ThNi2 in I41/amd, No. 141 by DFT-r2SCAN -> net magnetic moment 0.00 μB per atom
RbTaTe3 in P63/mmc by DFT-r2SCAN -> formation energy -0.70 eV per atom
2H-BaMnO3 in P63/mmc by DFT-r2SCAN -> density 5.88 g/cm³, cohesive energy 5.38 eV/atom [experimental value: BaMnO3 (β, hexagonal, P63/mmc): density 6.07 g/cm³ (pycnometry)]
La3HgN in Pm-3m, No. 221 by DFT-PBE -> density 7.85 g/cm³, energy above competing phases -63 meV/atom, cohesive energy 4.41 eV/atom, states at Fermi level 0.84 per eV per atom
Gd2NiSb2 in P63mc, No. 186 by DFT-r2SCAN -> largest atomic moment 7.10 μB, magnetisation 0.00 T, size of the spin polarisation at Fermi level 0.0 %, lead of parallel spins over the best other order -4 meV per magnetic atom
Zr2IBr3 in P21/m by DFT-HSE06 -> calculated least direct gap 0.86 eV
double perovskite Ca2InTaO6 by DFT-HSE06 -> volume 12.5 Å³ per atom
chalcostibite copper antimony disulfide in Pnma, No. 62 by DFT-PBE -> density 4.86 g/cm³, energy above competing phases -14 meV/atom, cohesive energy 3.34 eV/atom [experimental value: density 5.01 g/cm³ (chalcostibite, calculated from X-ray cell)]
Ni3PbSbS2 in R-3m, No. 166 by DFT-r2SCAN -> volume 17.7 Å³ per atom
KMnO2 in I-42d, No. 122 by DFT-r2SCAN -> density 3.62 g/cm³, energy above competing phases 119 meV/atom, cohesive energy 4.32 eV/atom
potassium trisulfide (K2S3) in Cmc21, No. 36 by HSEsol -> net magnetic moment 0.00 μB per atom
CsLiSO4 in F-43m by DFT-r2SCAN -> density 3.29 g/cm³, energy above competing phases 10 meV/atom, cohesive energy 4.42 eV/atom